First-principles data

Formula; Case; Functional; Remark; Minimum formation energy among the sites for charge +2 [eV]
O vacancy in a-InGaZnO4 (quench rate 270 K/ps); number of atoms: 168, sample index: 5, Fermi level: CBM, reference: ½O2; r²SCAN; "a learned potential made the glass; not checked against measurements; corrected for the glass's own relaxation"; 2.18